We ran r2SCAN+rVV10 shifted to the HSE06 gap on GdPoCl (P4/nmm) and found that its index of refraction at 589 nm for light polarized perpendicular to the c-axis is 3.53 and its index of refraction for c-polarized light (589 nm) is 3.26.
When Ba$_2$CuGa$_7$ (P4mm) is calculated with DFT-r2SCAN, the ω$_p$ is 4.62 eV, the rms Fermi velocity ⟨v_F²⟩^(1/2) is 7.18 ×10⁵ m/s, the λ × ρ$_0$ is 17.5 ×10⁻¹⁶ Ω m², the ω$_p$,min is 3.11 eV, the largest principal value of ω$_p$ is 5.22 eV and the figure of merit ρλ along the optimal transport axis is 13.7 ×10⁻¹⁶ Ω m².